When neutral Hf_i in trigonal Hf3Se8Ta [#164] (calculated in a cell of 36 atoms) is calculated with r2SCAN+D3(BJ) (remark: doubtful: the result may have an error that comes from the set-up or the analysis), the maximum displacement of a host atom from its unrelaxed position is 3.167 angstrom. When neutral H_i in tetragonal As4In5N [#82] (calculated in a cell of 30 atoms) is calculated with r²SCAN, the maximum displacement of a host atom from its unrelaxed position is 0.542 angstrom. When neutral V_Ti (15-fold site) in orthorhombic GeNTi3 [#63] (calculated in a cell of 30 atoms) is calculated with r²SCAN, the maximum displacement of a host atom from its unrelaxed position is 0.140 angstrom. We ran r²SCAN on neutral O_i in tetragonal FeHf4Pt [#124] (calculated in a cell of 24 atoms) and found that its maximum displacement of a host atom from its unrelaxed position is 0.207 angstrom. We ran r2SCAN+rVV10 on a neutral Nb interstitial in PdNb2Se6 [C2/m] (27-atom cell) and found that its maximum displacement of a host atom from its unrelaxed position is 2.076 angstrom. When neutral V_Cr (site 2 of 2) in tetragonal C2Cr2MoNb [#99] (calculated in a cell of 24 atoms) is calculated with r²SCAN, the maximum displacement of a host atom from its unrelaxed position is 0.091 angstrom. We ran PBEsol on neutral V_C (site 6 of 8) in trigonal C2SiZr [#156] (calculated in a cell of 48 atoms) and found that its maximum displacement of a host atom from its unrelaxed position is 0.216 angstrom. We ran r²SCAN on a neutral Ba vacancy in Ba2SrAl2As4 [P-1] (36-atom cell) and found that its maximum displacement of a host atom from its unrelaxed position is 0.229 angstrom. We ran r²SCAN on neutral As_i in tetragonal Al2AsBi [#122] (calculated in a cell of 32 atoms) and found that its maximum displacement of a host atom from its unrelaxed position is 1.395 angstrom. When a neutral Li interstitial in Ca6PtO8 [Fm-3m] (30-atom cell) is calculated with PBEsol, the maximum displacement of a host atom from its unrelaxed position is 0.626 angstrom. When neutral V_Mn in tetragonal Al2CLaMn2 [#123] (calculated in a cell of 24 atoms) is calculated with r²SCAN, the maximum displacement of a host atom from its unrelaxed position is 0.542 angstrom. When neutral Li_i in monoclinic ordered CdS0.5Se0.5 [#6] (calculated in a cell of 24 atoms) is calculated with r²SCAN, the maximum displacement of a host atom from its unrelaxed position is 0.132 angstrom.